Rb2Si2S5 [C2/c] / r²SCAN+rVV10 / average vibrational frequency of the rubidium atoms: 70 cm-1 / average vibrational frequency of the silicon atoms: 396 cm-1 / average vibrational frequency of the sulfur atoms: 243 cm-1
alpha-bismuth triborate [C2] / r2SCAN meta-GGA / average vibrational frequency of the bismuth atoms: 110 cm-1 / average vibrational frequency of the boron atoms: 887 cm-1 / average vibrational frequency of the oxygen atoms: 544 cm-1